amorphous InGaZnO4 (a-InGaZnO4), O atom (bonded to 1 Ga and 2 Zn at 1.87 to 2.07 Å), pristine, quenched model 5; r2SCAN with semicore states (remark: such values missed their lab check; a learned potential made the glass); oxygen-17 quadrupolar coupling C_Q -4.40 MHz